Simulation summary

According to r2SCAN+rVV10, Fm-3m NbN(100) on F-43m InSb(110) has a minimum interfacial distance of 2.90 Å and an interface dipole potential of -1.76 eV.
According to r2SCAN+rVV10, P63/mmc Ru (0001)/Pa-3 PdSb2 (111) has a minimum interfacial distance of 2.68 Å.
According to r2SCAN+rVV10, Fm-3m TiN (100)/Pmn21 AgCd2GaS4 (100) has a minimum interfacial distance of 2.48 Å and an interface dipole potential of -2.35 eV.
According to r2SCAN+rVV10, P4/mmm TiAl (101)/Pnma InSbS3 (001) has a minimum interfacial distance of 2.24 Å and an interface dipole potential of -0.0214 eV.
At the r2SCAN+rVV10 level, Fm-3m LaH2 (111)/P41212 TeO2 (110) shows a minimum interfacial distance of 2.31 Å and an interface dipole potential of -0.183 eV.
At the r2SCAN+rVV10 level, Immm CsS(101) on Fd-3m Si(111), fit 3 shows a minimum interfacial distance of 2.19 Å.
At the r2SCAN+rVV10 level, Fm-3m Ca (111)/P63/mmc ScAl3C3 (0001) shows a minimum interfacial distance of 2.59 Å and an interface dipole potential of 1.92 eV.
According to r2SCAN+rVV10, I4/mmm In (110)/P41212 TeO2 (101) has a minimum interfacial distance of 2.19 Å and an interface dipole potential of -0.335 eV.
According to r2SCAN+rVV10, Fd-3m C (111)/Fd-3m Ag2MoO4 (110) has a minimum interfacial distance of 1.38 Å.
At the r2SCAN+rVV10 level, P63/mmc TaS2(0001) on I41/amd HfSiO4(100) shows a minimum interfacial distance of 2.85 Å and an interface dipole potential of -0.182 eV.
According to r2SCAN+rVV10, P63/mmc V2AlC (10-10)/P42/mnm TiO2 (110) has a minimum interfacial distance of 1.87 Å and an interface dipole potential of -0.736 eV.
At the r2SCAN+rVV10 level, P-3m1 TiSe2 (0001)/Fm-3m CaF2 (111) shows a minimum interfacial distance of 2.98 Å and an interface dipole potential of -0.0607 eV.
According to r2SCAN+rVV10, Fm-3m Cu (111)/Pmn21 Te2SO7 (010) has a minimum interfacial distance of 2.16 Å and an interface dipole potential of 0.307 eV.
According to r2SCAN+rVV10, I-4 Ni3P(110) on C2/m Zn2V2O7(021) has a minimum interfacial distance of 1.86 Å and an interface dipole potential of -0.751 eV.
At the r2SCAN+rVV10 level, Fm-3m Au (100)/P63/mmc CaIn2P2 (0001), lattice match 2 shows a minimum interfacial distance of 2.67 Å and an interface dipole potential of 0.752 eV.
According to r2SCAN+rVV10, P63/mmc Ti (0001)/R-3m Ba3As2O8 (0001) has a minimum interfacial distance of 2.17 Å and an interface dipole potential of 4.76 eV.
According to r2SCAN+rVV10, P63/mmc La (0001)/I41/a CaMoO4 (112) has a minimum interfacial distance of 2.25 Å and an interface dipole potential of -0.712 eV.
According to r2SCAN+rVV10, Im-3m Li(110) on Cm ScAl3N4(010) [wurtzite (11-20)] has a minimum interfacial distance of 1.94 Å and an interface dipole potential of 0.300 eV.
According to r2SCAN+rVV10, Pnnm NiSb2 (010)/Pc Ag2ZnSiS4 (010) has a minimum interfacial distance of 2.57 Å and an interface dipole potential of -0.547 eV.
At the r2SCAN+rVV10 level, Fm-3m NbN(100) on F-43m SiC(100) shows a minimum interfacial distance of 2.11 Å and an interface dipole potential of -3.72 eV.
At the r2SCAN+rVV10 level, Im-3m Li(100) on R-3m MgCN2(01-12) shows a minimum interfacial distance of 2.08 Å and an interface dipole potential of 0.493 eV.
At the r2SCAN+rVV10 level, P-3m1 PtSe2 (0001)/Fm-3m CaTe (100) shows a minimum interfacial distance of 3.43 Å and an interface dipole potential of 0.479 eV.
According to r2SCAN+rVV10, Fm-3m Au (110)/C2/c ZrMo2O8 (001), lattice match 2 has a minimum interfacial distance of 2.41 Å and an interface dipole potential of -0.125 eV.
According to r2SCAN+rVV10, R-3c AlF3 (10-14)/P3221 SiO2 (10-11), lattice match 2 has a minimum interfacial distance of 1.58 Å.